Tl2MnSnSe4 (I-42m); PBEsol+U, on the structure from r²SCAN+rVV10; high-frequency dielectric constant: 9.96
CuNi2O4 (Fd-3m), (311) surface; r2SCAN; E_surf: 1.25 J/m^2
CsMnH3(10-10) slab (P6_3/mmc); r2SCAN; valence band maximum below the vacuum level: 2.31 eV
Hf4BN2 (Cmcm); phonons alone in r²SCAN, at 300 K; electron mean free path λ at 300 K (r2SCAN): 5.4 nm